Calculated properties

[PW91] ordered Hf₀.₇₅Zr₀.₂₅O₂ [#2] (remark: doubtful: it includes the strain energy of another functional's geometry): E − E(I-42m ordering) = -0.195 meV/atom